First-principles data

BaAl<sub>2</sub>HfO<sub>6</sub> [R-3, no. 148]
functional: GGA-PBEsol
volume: 14.2 Å³ per atom

Cs2Ca2PAs [I-4m2]
functional: HSE06
energy relative to the P4mm order: -0.603 meV/atom

beta-dichromium nitride, 4 GPa
functional: r²SCAN
change in volume: -1.230 %

CaAu4Sb2 [R-3m]
functional: PET-MAD-S 1.6 (machine-learned potential)
volume: 22.7 Å³ per atom

HfFe<sub>2</sub> [Fd-3m, no. 227], lattice fixed to that of HfMo<sub>2</sub>
functional: PBEsol+SOC
net moment: 1.26 μB per atom
expt.: unstrained HfFe2 (MgCu2 type, Fd-3m): saturation moment per atom 0.973 μB

C<sub>7</sub>H<sub>10</sub>N<sub>2</sub>O<sub>2</sub> [P-1, no. 2], 4 GPa
functional: r2SCAN+rVV10
calculated smallest direct gap: 4.507 eV

La6IrO12 [R-3]
functional: mBEEF
remark: doubtful: it includes the strain energy of another functional's geometry
energy of formation: -3.20 eV per atom

iridium monoboride [Cmcm, no. 63], +3% isotropic strain within the (010) plane
functional: rev-vdW-DF2
density of states within about 0.2 eV of the Fermi level: 0.106 states/eV per atom

Cd4Mg3S2Se5 [R3m]
functional: vdW-DF3-opt1
energy of formation: -0.89 eV per atom

Zr2TiV6Mn3 [Immm], +0.5% uniaxial strain along [001]
functional: HSE06
calculated band gap: 0.00 eV

UNI [P4/nmm, no. 129]
functional: r2SCAN+D3(BJ)
net moment: 0.67 μB per atom

Co3Ni [I4/mmm], at 2 GPa
functional: rMS-RPBEl
net moment: 1.48 μB per atom